DFT results

With AM05, we obtain for Hf3Si2 [P4/mbm] an electronic DOS in a window of about ±0.4 eV centered on the Fermi energy of 0.668 states/eV per atom.
Calculations on Ni9Si2Sb [P4/mmm] with GGA-PBEsol yield an electronic DOS in a window of about ±0.4 eV centered on the Fermi energy of 0.584 states/eV per atom.
Calculations on a neutral zinc vacancy defect in Zr3PdZn2 [P4/mmm] (24-site supercell) with r2SCAN+rVV10 yield an electronic DOS in a window of about ±0.4 eV centered on the Fermi energy of 0.787 states/eV per atom.
With GGA-PBEsol, we obtain for Hf10Ga6C [P-31m] an electronic DOS in a window of about ±0.4 eV centered on the Fermi energy of 0.681 states/eV per atom.
With r2SCAN+rVV10, we obtain for a neutral gold antisite on the nickel site in Ni2AuAgSn4 [C2/m] (32-site supercell) an electronic DOS in a window of about ±0.4 eV centered on the Fermi energy of 0.385 states/eV per atom.
Calculations on a neutral gallium vacancy defect (5-fold site) in Y2Pt4InGa3 [P-4m2] (30-site supercell) with r2SCAN meta-GGA yield an electronic DOS in a window of about ±0.4 eV centered on the Fermi energy of 0.456 states/eV per atom.
Calculations on PdIn6 [P4/mmm] with r2SCAN+D3(BJ)-ATM+SOC yield an electronic DOS in a window of about ±0.4 eV centered on the Fermi energy of 0.430 states/eV per atom.
With BEEF-vdW, we obtain for palladium replacing copper in CaCu2O3 [Pmmn] (1 of 16 replaced) an electronic DOS in a window of about ±0.4 eV centered on the Fermi energy of 0.287 states/eV per atom.
With optB88-vdW, we obtain for a neutral Al-on-Ru antisite (next to 6 Al, 2 P and 6 Ru) in Ru6Al5P [Immm] (24-atom cell) an electronic DOS in a window of about ±0.4 eV centered on the Fermi energy of 0.282 states/eV per atom.
Calculations on Cr substituting for Fe in FePt2Zn [P4/mmm] (1 in 8) with r2SCAN meta-GGA yield an electronic DOS in a window of about ±0.4 eV centered on the Fermi energy of 0.464 states/eV per atom, a spin polarization near the Fermi level of -27.49 %, a net magnetic moment of the simulation cell (spin only) of 29.28 Bohr magnetons and a maximum site-projected spin moment of 3.382 Bohr magnetons.
With HSE03, we obtain for Ti5Cu [Cmmm] an electronic DOS in a window of about ±0.4 eV centered on the Fermi energy of 1.093 states/eV per atom.
Calculations on CaPt7Sb2P2 [I4/mmm] with BLYP (remark: doubtful: the average over energy may be far from the value at the Fermi level itself, and can even change the other way) yield an electronic DOS in a window of about ±0.4 eV centered on the Fermi energy of 0.350 states/eV per atom.